Calculated properties

Calculations on H at an interstitial site in low-density amorphous InGaZnO4, ρ = 4.75 g cm⁻³ (independent structural model 4 with 168 atoms) with HSE06 + transition-state theory with r2SCAN prefactors (remark: a learned potential made the glass; the activation energy is too high, to judge by measurements) yield an activation energy of the defect's diffusivity (charge +1, 100 to 400 °C) of 1.06 eV and a log10 of the diffusivity's Arrhenius prefactor in cm²/s (charge +1, 100 to 400 °C) of -1.7.
Calculations on amorphous indium gallium zinc oxide (In:Ga:Zn = 1:1:2 in atomic ratio) with interstitial hydrogen (independent structural model 6 with 162 atoms) with HISS + transition-state theory with r2SCAN prefactors (remark: a learned potential made the glass; the activation energy is too high, to judge by measurements) yield an activation energy of the defect's diffusivity (charge +1, 100 to 400 °C) of 1.14 eV and a log10 of the diffusivity's Arrhenius prefactor in cm²/s (charge +1, 100 to 400 °C) of -1.7.
With DD-PBE0 + transition-state theory with r2SCAN prefactors, we obtain for amorphous indium magnesium oxide (In:Mg = 5:1 in atomic ratio) with interstitial hydrogen (independent structural model 3 with 145 atoms) (remark: a learned potential made the glass; the activation energy is too high, to judge by measurements on In-Ga-Zn oxides) an activation energy of the defect's diffusivity (charge +1, 100 to 400 °C) of 1.29 eV and a log10 of the diffusivity's Arrhenius prefactor in cm²/s (charge +1, 100 to 400 °C) of -1.2.
Calculations on interstitial H in amorphous In-Si oxide (In:Si = 14:1) (152-atom sample no. 1) with HISS + transition-state theory with r2SCAN prefactors (remark: a learned potential made the glass; the activation energy is too high, to judge by measurements on In-Ga-Zn oxides) yield an activation energy of the defect's diffusivity (charge +1, 100 to 400 °C) of 1.36 eV and a log10 of the diffusivity's Arrhenius prefactor in cm²/s (charge +1, 100 to 400 °C) of -1.2.
Calculations on amorphous indium gallium tin oxide (In:Ga:Sn = 4:1:1 in atomic ratio) with interstitial hydrogen (independent structural model 2 with 155 atoms) with HISS + transition-state theory with r2SCAN prefactors (remark: a learned potential made the glass; the activation energy is too high, to judge by measurements on In-Ga-Zn oxides) yield an activation energy of the defect's diffusivity (charge +1, 100 to 400 °C) of 1.20 eV and a log10 of the diffusivity's Arrhenius prefactor in cm²/s (charge +1, 100 to 400 °C) of -2.0.